Computed values

| Formula | Symmetry | Theory | Lowest zone-centre optic mode frequency (negative when imaginary) [1/cm] |
|---|---|---|---|
| SnGe2N4 | Imma, no. 74 | PET-OMAD-S (machine-learned potential) | 106.2 |